Simulation summary

Compound & Space group & Case & Theory & Remark & Result \\
\hline
clean TiN(100) surface & - & reaction [C5H4N]* + Ru(EtCp)(dmpd) → dmpd* + [C5H4N]Ru(EtCp)* (Ru(EtCp)(dmpd) = (2,4-dimethylpentadienyl)(ethylcyclopentadienyl)ruthenium) at a full inhibitor layer of pyridine (bound by pyridine → C5H4N* + ½ H2; 4.5 per nm²), less one molecule per cell,, 1.78 nm² supercell & r²SCAN+rVV10 & not checked against measurements; a structure isn't fully relaxed; from a constrained structure, not a true saddle; its electronic state is in doubt & activation barrier (from the adsorbed state) 6.89 eV \\
cleavage of the HfBr$_3$–Br bond in gas-phase HfBr$_4$ & - & - & r²SCAN-D4//ωB97X-D3(BJ) & not checked against measurements & bond dissociation energy at 0 K 4.57 eV \\
the transition state of the gas-phase protolysis TaI5 + N2H4 → Ta(NH2NH)I4 + HI & - & singlet path, step 1 of 2 & ωB97X-D3(BJ) & - & Ta-I distance (bond that the reaction breaks) 3.91 Å; Ta-I Mayer bond order (bond that the reaction breaks) 0.21; H-N distance (bond that the reaction breaks) 1.05 Å; H-N Mayer bond order (bond that the reaction breaks) 0.83; Ta-N distance (bond that the reaction forms) 2.20 Å; Ta-N Mayer bond order (bond that the reaction forms) 1.18 \\
the gas-phase dissociative electron attachment e⁻ + InMe2(vinyl) → InMe2⁻ + C2H3 & - & - & PBE0-D3(BJ)//ωB97X-D3(BJ) & not checked against measurements & thermochemical threshold energy at 0 K 1.79 eV \\
gas-phase ion-pair dissociation e⁻ + CHI$_2$ → CI$_2$⁺ + H⁻ + e⁻ & - & - & r²SCAN-D4//ωB97X-D3(BJ) & not checked against measurements & thermochemical threshold energy at 0 K 11.18 eV \\
F_i defect in amorphous In-Ga-Zn oxide, cation ratio In:Ga:Zn = 3:2:1 & - & site where it relaxes to a fluoride ion in the -1 charge state, F coordinated to two In (2.14, 2.26 Å) and one Ga (2.31 Å), Fermi level at the CBM, referenced to ½F$_2$ & HISS & a learned potential made the glass; not checked against measurements; one site in one model & formation energy (charge -1) -3.01 eV \\
single Rh adatom on Rh(111) with 25% of the surface-layer atoms replaced by Zn & - & - & DFT (PBEsol) & the added element's arrangement is assumed & distance to the nearest Rh atom (at its lowest site) 2.45 Å; height above the clean surface's outermost atom (at its lowest site) 1.80 Å; Bader charge (at its lowest site) -0.03 e; magnitude of its Hirshfeld spin moment (at its lowest site) 0.00 μB \\
sinoite (Si$_2$N$_2$O) & - & nitrogen–vacancy complex ($\mathrm{N_{O}}$–$\mathrm{V_{O}}$), charge +2, spin 1/2, about Cs symmetry, nucleus: N with 3 Si at 1.70 to 1.73 Å, 2.78 Å from the atom with the most spin, mean of 2 alike & r²SCAN on HSE06 geometries & - & quadrupole coupling eQVzz/h of ¹⁴N -1.84 MHz; net spin on the atom (in its Voronoi cell) 0.041 electrons \\
amorphous SiO2 with 2.1 OSiMe3 and 2.1 OH per nm² & - & C atom (in C2H4O2; bonded to 2 O and C, and to C of the surface) of reacted acetic acid (turned into C3H7O2 (with CH3 from the slab, on Si)), coverage 0.69 per nm² & PBEsol ΔSCF on r²SCAN+rVV10 geometries & its lab check passed, but had no case like this; one small patch, and a learned potential made the glass; the surface is metastable, as it has a lower form; other products may be lower & core-level C 1s binding energy (from the vacuum level of the adsorbate-free surface, calibrated to one measured line) 292.69 eV \\
the gas-phase ion-pair formation e⁻ + CH2C≡CH → CHCCH⁺ + H⁻ + e⁻ & - & parent molecule: propargyl radical & B2GP-PLYP-D3(BJ)//ωB97X-D3(BJ) & not checked against measurements & thermochemical threshold energy at 0 K 12.46 eV \\
zinc blende GaAs & - & boron–oxygen complex ($\mathrm{B_{Ga}}$–$\mathrm{O_{As}}$), charge state +1 & r2SCAN meta-GGA & such values missed their lab check; one k-point can split like atoms by about 0.3 eV & initial-state As 3d binding-energy shift from the perfect crystal (mean over 2 atoms 5.0 Å from the defect's centre) 0.40 eV \\
Ta(HCl)(NH)Cl(ads) → Ta(NH)Cl(ads) + HCl(ads) on ε-TaN(10-11) (N termination) & - & - & harmonic transition-state theory on RPBE//rev-vdW-DF2 & only an estimate, as no saddle converged; a reactant or product has no intact minimum & log10 of the forward rate constant in s⁻¹ (200 °C) 7.5; log10 of the forward rate constant in s⁻¹ (300 °C) 8.5; log10 of the forward rate constant in s⁻¹ (400 °C) 9.1 \\
MoO$_2$Cl$_2$(OH$_2$)⁻(g, loosely bound complex) → MoO$_2$Cl(OH$_2$)(g) + Cl⁻(g) & - & - & ωB97M-V//ωB97X-D3(BJ) & not checked against measurements & dissociation energy at 0 K 2.66 eV \\
2×1-reconstructed Si(100) slab with both atoms of every dimer singly H-terminated & - & surface Si atom (bonded to 3 Si, and to C of the adsorbate; 0.6 Å below the adsorbate-free surface's top heavy atom; one of 2 alike) beside intact adsorbed CH2, adsorbed at an areal density of 0.85/nm² & r²SCAN ΔSCF on r²SCAN+rVV10 geometries & at best metastable, as a reacted form is lower; a bond of the surface opens & core-level Si 2p3/2 binding energy (from the vacuum level of the adsorbate-free surface, calibrated to one measured line) 104.04 eV; core-level Si 2p3/2 binding-energy shift (relative to the substrate's own line) 0.19 eV; initial-state part of the Si 2p3/2 shift (relative to the substrate's own line) 0.06 eV; final-state (screening) part of the Si 2p3/2 shift (relative to the substrate's own line) 0.13 eV \\
aqueous [Co(C4H3O6)(H2O)3]⁻ & - & octahedral, quartet, ligand bound by 1 alcohol O, 1 alcohol OH and 1 carboxyl O, protonated at coordinated alcohol O; ligand, in any protonation state: L-tartrate & B3LYP-D4/C-PCM with no outer waters & - & bond length from Co to the ligand's alcohol O 1.966 Å; bond length from Co to the ligand's carboxyl O 2.126 Å; bond length from Co to the ligand's alcohol OH 2.290 Å; shortest bond length from Co to water 2.116 Å; longest bond length from Co to water 2.192 Å \\
F at the Σ5 (210)[001] symmetric tilt grain boundary in bcc Mo & - & most stable site, one solute atom per 0.89 nm² & r2SCAN meta-GGA & - & shortest F-Mo distance from the solute 2.24 Å; Bader charge of the F solute -0.82 e; Voronoi volume of the F solute 14.6 Å³ \\
normal Si-Si bond near the interface between nitrided SiO$_2$ and Si(001) & - & 1.2 Å into the Si from interface 1, total charge 0, reaction: Si-Si + H2O → Si-OH + H-Si & RPBE + transition-state theory with a kT/h prefactor & one path at one site in one model; not checked against measurements & log10 of the zero-point-corrected forward rate per second (at 125 °C) -9.8; log10 of the zero-point-corrected forward rate per second (at 400 °C) -0.3; log10 of the zero-point-corrected reverse rate per second (at 125 °C) -2.3; log10 of the zero-point-corrected reverse rate per second (at 400 °C) 4.1 \\
(40-43) twin boundary in WC-type WC & - & - & PBEsol+SOC + Landauer transport & the same calculation in r2SCAN missed its lab check on pure metals' clean boundaries & specific resistance 5.63 fΩ m²; mean electron reflection probability 61.0 %; Landauer conductance per area 0.1084 ×10¹⁵ S/m² \\
second saddle point on the path by which water, aided by NH$_3$, cleaves the Si–N bond of the silicon nitride model compound Si(NH$_2$)$_2$(OH)-NHSiH$_3$ in aqueous solution & - & 3 further explicit waters, etchant at 1 mol/L, associative path; at this point: H transfer & B3LYP-D4/C-PCM & - & Si-N distance (bond to the leaving group) 1.751 Å; magnitude of the imaginary frequency 1014 cm-1 \\
c-BN & - & iron replacing boron ($\mathrm{Fe_{B}}$), charge state 0, 5 unpaired spins & HSE06 (partly with r²SCAN force constants) + T-matrix and Boltzmann transport & the same calculation in r2SCAN missed its lab check; leaves out scattering by the defect's spin or reorientation & threshold defect concentration (lowering the lattice thermal conductivity at 300 K by 10%) 3e+18 cm⁻³; threshold defect concentration (lowering the lattice thermal conductivity at 300 K by 50%) 6e+19 cm⁻³ \\
single O atom inserted into amorphous Ru$_{72}$B$_{28}$ & - & ensemble average over cells, no zero-point contribution & r2SCAN meta-GGA & not checked against measurements; a learned potential made the glass & solution energy at the most stable site (per atom, from triplet O2 gas) -0.65 eV \\
cubic C & Fd-3m & sulfur substitutional ($\mathrm{S_{C}}$), electrically neutral & r²SCAN + T-matrix & not checked against measurements & resonant phonon-scattering frequency 8.0 THz \\
initially bare Cu(111), then modified (added F: 4.6 per nm²) & - & recoil ejection of CuF from the surface, kick along the outward normal to the group CuF as a whole with ligands that it shared with its neighbours, which has 9 Cu-Cu and 2 F-Cu bonds to the surface and whose Cu lies 1.45 Å below the highest atom, 0.66 nm² cell at 0 K, one trajectory after a recoil of 5.387 eV & r²SCAN molecular dynamics & may be off, as the trajectory didn't conserve energy well & largest displacement in the slab (as the CuF comes clear) 0.24 Å \\
gas-phase insertion reaction of SiH$_2$ with CuCl giving Cu(SiH$_2$Cl) & - & - & ωB97X-D3(BJ) & - & reaction entropy at 298 K and 1 bar -137.2 J/(mol K); zero-point contribution to the reaction enthalpy 16.3 kJ/mol \\
ScAl7N8 & Cm & In on Al's site, an ordered alloy, on the 2a site with 4 N neighbours at a mean 1.91 Å & G₀W₀@r²SCAN + r²SCAN relaxation energies & a charge may not be stable; the host's gap may be too narrow; not converged with the cell's size; not checked against measurements & transition level above valence band (0/-1) 5.51 eV; transition level above valence band (-1/-2) 5.48 eV \\
baddeleyite-type HfO$_2$ & - & carbon–copper complex ($\mathrm{C_{O}}$–$\mathrm{Cu_{i}}$), defect charge -1, O site with CN = 4, C1 point symmetry & r2SCAN meta-GGA & - & bond length C-Cu (at the defect) 1.910 Å; net spin moment 0 μB \\
low-density a-InGaZnO$_4$ (ρ = 5.53 g/cm³) & - & O atom (bonded to 1 Ga and 2 Zn; 2.29 Å from the defect) at interstitial H (charge +1; as a hydroxyl; nearest metals Zn at 2.3 Å, Ga at 2.4 Å, Zn at 2.8 Å, Zn at 2.9 Å and Zn at 3.1 Å) & r2SCAN meta-GGA & such values missed their lab check; a learned potential made the glass & quadrupole coupling C_Q of ¹⁷O -3.87 MHz; field-gradient asymmetry η 0.63 \\
CaF2 & Fm-3m & W on Ca's site & r²SCAN with HSE06 band edges & a further charge may be stable; the carriers may be the host's own; a charge may not be stable & highest stable charge 4 e \\
Sn(SH)$_3$(g) dissociating to Sn(SH)$_2$(g) and SH(g) & - & - & PBE0-D3(BJ)//ωB97X-D3(BJ) & not checked against measurements & bond dissociation energy at 0 K 1.34 eV \\
the gas-phase dissociative electron attachment e⁻ + BF(OH)2 → B(OH)2 + F⁻ & - & - & ωB97M-V//ωB97X-D3(BJ) & not checked against measurements & thermochemical threshold energy at 0 K 3.93 eV \\
L21 Ru$_2$NbAl & - & - & PBEsol + Boltzmann transport with electron-phonon scattering & the same calculation in r2SCAN missed its lab check; it has a gap, or nearly one, in some functional, so may be no metal & phonon-limited resistivity at 295 K 27.2 μΩ cm; electron mean free path at 295 K, as ρλ over the phonon-limited resistivity 31.8 nm \\
second transition state in the aqueous cleavage of the Si-N bond of Si(NH2)3-N(SiH3)2 (a cluster model of silicon nitride) by F⁻ & - & 3 further explicit waters, etchant at 1 mol/L, associative path; at this point: Si-N breaks & ωB97M-V/SMD//B3LYP-D4 & - & Si-N Wiberg bond order (bond to the leaving group) 0.11; intrinsic atomic orbital charge on the central Si 1.82 e; intrinsic atomic orbital charge on the leaving N -1.38 e \\